Calculated properties

- OsCd₂Na₃O₆ (space group C2/m): DFT (r2SCAN) energy of formation -1.49 eV/atom
- Sr3Zn2 (space group R-3c): DFT (r2SCAN) energy of formation -0.10 eV/atom
- GeNb4Te4 (space group Pbam): r²SCAN+rVV10 energy of formation -0.59 eV/atom
- VPb₂CsBr₈ (space group P-1): r²SCAN+U+rVV10 energy of formation -1.22 eV/atom
- Mg₂SrRb₃F₉ (space group P-3m1): DFT (r2SCAN) energy of formation -3.57 eV/atom
- Re₃CrSc₂ (space group R-3m): DFT (r2SCAN) energy of formation -0.27 eV/atom
- Ga₃RuSr (space group C2/m): DFT (r2SCAN) energy of formation -0.49 eV/atom
- ScBeLa₃S₇ (space group P6₃): DFT (r2SCAN) energy of formation -2.19 eV/atom
- PuGaCl₅ (space group C2/c): r²SCAN+rVV10 energy of formation -1.73 eV/atom
- GaPbBrCl₄ (space group C2/m): r²SCAN+rVV10 energy of formation -1.30 eV/atom
- NbUO₅ (space group P222₁): r²SCAN+U energy of formation -3.25 eV/atom
- SrIn2Se2S2 (space group Cccm): r²SCAN+rVV10 energy of formation -1.24 eV/atom
- UYF₆ (space group Fm-3m): r²SCAN+U energy of formation -4.11 eV/atom
- SnMnMg (space group Pnma): DFT (r2SCAN) energy of formation -0.12 eV/atom
- SnHf₄S₈ (space group R-3m): DFT (r2SCAN) energy of formation -1.56 eV/atom
- GaNi₇ (space group P-6m2): DFT (r2SCAN) energy of formation -0.09 eV/atom